r²SCAN run on BaMgPb [P4/nmm] finished: volume = 34.2 Å³/atom
PET-OMat-S (machine-learned potential) run on Cu5Sn [Cmmm], at 8 GPa finished: volume = 12.8 Å³/atom